Task: estimate the r2SCAN result for Ir2ZnIn (space group Fm-3m).
Answer: ⟨q_Bader⟩(Ir) -0.78 e, ⟨q_Bader⟩(Zn) 0.63 e and ⟨q_Bader⟩(In) 0.94 e

Q: What does r2SCAN+rVV10 give for CsBeP (space group P4/nmm)?
A: The ⟨q_Bader⟩(Cs) is 0.59 e, the ⟨q_Bader⟩(Be) is 1.60 e and the ⟨q_Bader⟩(P) is -2.19 e.

Task: estimate the r2SCAN result for Rh7Zn (space group Fm-3m).
Answer: ⟨q_Bader⟩(Rh) -0.09 e and ⟨q_Bader⟩(Zn) 0.61 e

Q: What does r2SCAN give for Zr3C2P (space group P63/mmc)?
A: The ⟨q_Bader⟩(Zr) is 1.91 e, the ⟨q_Bader⟩(C) is -2.09 e and the ⟨q_Bader⟩(P) is -1.54 e.

Task: estimate the r2SCAN result for HfNb2In (space group P4/mmm).
Answer: ⟨q_Bader⟩(Hf) 0.98 e, ⟨q_Bader⟩(Nb) 0.00 e and ⟨q_Bader⟩(In) -0.98 e

Task: estimate the r2SCAN result for Ag4SF3 (space group P2/c).
Answer: ⟨q_Bader⟩(Ag) 0.71 e, ⟨q_Bader⟩(S) -0.55 e and ⟨q_Bader⟩(F) -0.76 e

Task: estimate the r2SCAN result for La2Ag3AuZn4 (space group P-4m2).
Answer: ⟨q_Bader⟩(La) 1.58 e, ⟨q_Bader⟩(Ag) -0.70 e, ⟨q_Bader⟩(Au) -1.04 e and ⟨q_Bader⟩(Zn) 0.00 e

Q: What does r2SCAN give for Nb2PdPt3 (space group Pmm2)?
A: The ⟨q_Bader⟩(Nb) is 1.40 e, the ⟨q_Bader⟩(Pd) is -0.46 e and the ⟨q_Bader⟩(Pt) is -0.78 e.

Q: What does r2SCAN give for ScZr3Rh12 (space group P4/mmm)?
A: The ⟨q_Bader⟩(Sc) is 1.61 e, the ⟨q_Bader⟩(Zr) is 1.76 e and the ⟨q_Bader⟩(Rh) is -0.57 e.

Task: estimate the r2SCAN+rVV10 result for MgBi2 (space group C2/m).
Answer: ⟨q_Bader⟩(Mg) 1.48 e and ⟨q_Bader⟩(Bi) -0.74 e

Q: What does r2SCAN give for Ba6EuCl2F12 (space group P-6)?
A: The ⟨q_Bader⟩(Ba) is 1.69 e, the ⟨q_Bader⟩(Eu) is 1.70 e, the ⟨q_Bader⟩(Cl) is -0.82 e and the ⟨q_Bader⟩(F) is -0.85 e.

Task: estimate the r2SCAN+rVV10 result for Cs3AcSb2O6 (space group P-3m1).
Answer: ⟨q_Bader⟩(Cs) 0.82 e, ⟨q_Bader⟩(Ac) 2.32 e, ⟨q_Bader⟩(Sb) 1.70 e and ⟨q_Bader⟩(O) -1.36 e